First-principles data

Q: What does r²SCAN give for B5CdLaO10 (P2_1/c)?
A: The shear modulus is 63.8 GPa, the E is 168 GPa, the lateral contraction ratio ν is 0.31, the ρ_calc is 4.62 g/cm³, the bulk modulus (K) is 145 GPa and the universal anisotropy index A^U is 0.94.

Task: estimate the r²SCAN result for KZn(HPO4)(H2PO4)·H2O (P-1).
Answer: shear modulus 12.5 GPa, E 32.7 GPa, lateral contraction ratio ν 0.31, ρ_calc 2.59 g/cm³, bulk modulus (K) 26.9 GPa and universal anisotropy index A^U 2.2

Task: estimate the r²SCAN result for CGd2O5 (Cmcm).
Answer: shear modulus 53.8 GPa, E 142 GPa, lateral contraction ratio ν 0.32, ρ_calc 6.67 g/cm³, bulk modulus (K) 132 GPa and universal anisotropy index A^U 0.79

Q: What does r²SCAN give for AgRhSr2 (P2_1/m)?
A: The shear modulus is 18.6 GPa, the E is 48.0 GPa, the lateral contraction ratio ν is 0.29, the ρ_calc is 5.72 g/cm³, the bulk modulus (K) is 38.1 GPa and the universal anisotropy index A^U is 0.31.

Q: What does r²SCAN give for Pd2SnY (P6_3/mmc)?
A: The shear modulus is 46.2 GPa, the E is 122 GPa, the lateral contraction ratio ν is 0.32, the ρ_calc is 8.67 g/cm³, the bulk modulus (K) is 114 GPa and the universal anisotropy index A^U is 0.09.

Task: estimate the r²SCAN result for Na4ZnP6O18·6H2O (P-1).
Answer: shear modulus 17.7 GPa, E 44.9 GPa, lateral contraction ratio ν 0.27, ρ_calc 2.35 g/cm³, bulk modulus (K) 31.7 GPa and universal anisotropy index A^U 0.58

Q: What does r²SCAN give for Cu2Fe3Pt4 (C2/m)?
A: The shear modulus is 74.3 GPa, the E is 199 GPa, the lateral contraction ratio ν is 0.34, the ρ_calc is 14.6 g/cm³, the bulk modulus (K) is 206 GPa and the universal anisotropy index A^U is 1.2.

Q: What does r²SCAN give for Pd4PtTi5 (P4/mmm)?
A: The shear modulus is 69.6 GPa, the E is 184 GPa, the lateral contraction ratio ν is 0.32, the ρ_calc is 9.26 g/cm³, the bulk modulus (K) is 173 GPa and the universal anisotropy index A^U is 1.0.